First-principles data

solid Fe(C4H6)(CO)3 (C4H6 has SMILES C=CC=C), molecular crystal, space group P212121; r2SCAN+rVV10//rev-vdW-DF2 (remark: the same calculation in rev-vdW-DF2 missed its lab check on differences between like compounds; melting and decomposition are ignored); log10 of the vapor pressure in Pa (-50 °C) -2.4; log10 of the vapor pressure in Pa (0 °C) 0.8; log10 of the vapor pressure in Pa (25 °C) 2.0; log10 of the vapor pressure in Pa (50 °C) 3.0; sublimation temperature at a vapor pressure of 1 Torr 301 K
solid Nb(NtBu)(NMe2)3, molecular crystal, space group R-3, 2 formula units per primitive cell, an ordered model of a disordered crystal; rev-vdW-DF2 (remark: this method missed its lab check on differences between like compounds; melting and decomposition are ignored; this method overstates metal-organics' vapor pressures, on average over tenfold; this functional's sublimation energies depend on the pseudopotentials); log10 of the vapor pressure in Pa (25 °C) -0.6; log10 of the vapor pressure in Pa (75 °C) 1.8; log10 of the vapor pressure in Pa (125 °C) 3.6; sublimation temperature at a vapor pressure of 1 Torr 355 K
solid Hf(C13H14)(OMe)(Me) (C13H14 has SMILES CC(C)(c1ccc[cH-]1)c1ccc[cH-]1), molecular crystal, space group P21/c, 4 formula units per primitive cell, hypothetical packing copied from the Zr analogue; rev-vdW-DF2 (remark: this method missed its lab check on differences between like compounds; melting and decomposition are ignored; this method overstates metal-organics' vapor pressures, on average over tenfold; this functional's sublimation energies depend on the pseudopotentials); log10 of the vapor pressure in Pa (25 °C) -2.2; log10 of the vapor pressure in Pa (75 °C) 0.5; log10 of the vapor pressure in Pa (125 °C) 2.5; log10 of the vapor pressure in Pa (175 °C) 4.1; sublimation temperature at a vapor pressure of 1 Torr 387 K
solid Zn2(C5Me5)2, molecular crystal, space group P-1, 2 formula units per primitive cell; r2SCAN+rVV10//rev-vdW-DF2 (remark: the same calculation in rev-vdW-DF2 missed its lab check on differences between like compounds; melting and decomposition are ignored; a very soft mode may overstate the entropy and pressure); log10 of the vapor pressure in Pa (25 °C) -5.8; log10 of the vapor pressure in Pa (100 °C) -1.0; log10 of the vapor pressure in Pa (150 °C) 1.3; log10 of the vapor pressure in Pa (200 °C) 3.0; sublimation temperature at a vapor pressure of 1 Torr 446 K